Computed values

Task: estimate the DFT-PBEsol result for ZB GaAs (remark: doubtful: it includes the strain energy of another functional's geometry).
Answer: energy of formation -0.30 eV per atom
When GaAs (F-43m) is measured, the formation enthalpy is -17 kcal/mol (298 K).

Task: estimate the MACE-MPA-0 (machine-learned potential) result for WGeSi [Amm2].
Answer: energy of formation -0.15 eV per atom

Q: What does PBE+D3(BJ) give for MgAl3B8 [P6/mmm]?
A: The energy of formation is -0.13 eV per atom.

Q: What does DFT-PBE give for chalcopyrite AgGaS2 [I-42d]?
A: The energy of formation is -0.51 eV per atom.
As measured, it has a formation enthalpy of -302.8 kJ/mol (298 K, EMF).

Task: estimate the PBE+D3(BJ) result for In3Ga3Se4Te2 [Cm].
Answer: energy of formation -0.44 eV per atom

Task: estimate the WC result for GaAlSb2 [Cm] (remark: doubtful: it includes the strain energy of another functional's geometry).
Answer: energy of formation 0.03 eV per atom

Q: What does PET-MAD-S 1.6 (machine-learned potential) give for Ta3Mo2C5 [Immm]?
A: The energy of formation is -0.40 eV per atom.

Task: estimate the MACE-MPA-0 (machine-learned potential) result for MnFePtNi9 [P4mm].
Answer: energy of formation -0.09 eV per atom